Simulation summary

PBEsol gives Mn substituting for Al at the Σ7 (321)[-111] symmetric tilt grain boundary in CsCl-type RuAl (1.0 solute atoms per nm²) (remark: the solute's site lies off the boundary plane) a magnetic moment of the Mn solute of 2.54 μB.